Task: estimate the DFT-r2SCAN result for Sc$_{36}$Ru$_{24}$Zn$_{12}$C (Fmm2) (spin-paired calculation).
Answer: formation energy per atom -0.56 eV/atom

Q: What does DFT-HSE06 give for Hg3Se2S (Cc)?
A: The formation energy per atom is -0.29 eV/atom.

Q: What does DFT-HSE06 give for K$_{2}$NaAlP$_{2}$ (Ibam)?
A: The formation energy per atom is -0.63 eV/atom.

Q: What does DFT-r2SCAN give for Bi$_{7}$GaV$_{24}$O$_{72}$ (C2) (spin-paired calculation)?
A: The formation energy per atom is -2.27 eV/atom.

Q: What does r2SCAN+rVV10 give for Cs$_{2}$Si$_{2}$Se$_{5}$ (C2/c)?
A: The formation energy per atom is -1.00 eV/atom.

Task: estimate the DFT-r2SCAN result for Ca$_{8}$Y$_{7}$Bi$_{8}$AlSe$_{32}$ (Cm).
Answer: formation energy per atom -1.51 eV/atom

Q: What does DFT-r2SCAN give for HfTa$_{5}$C$_{6}$ (C2/m)?
A: The formation energy per atom is -0.77 eV/atom.

Task: estimate the r2SCAN+U result for Na$_{4}$MnO$_{4}$ (P$\bar{1}$).
Answer: formation energy per atom -1.73 eV/atom

Task: estimate the DFT-r2SCAN result for Ta6CN2 (P-31m).
Answer: formation energy per atom -0.91 eV/atom

Q: What does r2SCAN+U give for MnAlSiO$_{5}$ (Pnma)?
A: The formation energy per atom is -2.85 eV/atom.

Q: What does DFT-r2SCAN give for HfZr$_{4}$TiSi$_{4}$ (P4/m)?
A: The formation energy per atom is -0.90 eV/atom.

Task: estimate the DFT-r2SCAN result for Y2Fe3Al (R-3m).
Answer: formation energy per atom -0.12 eV/atom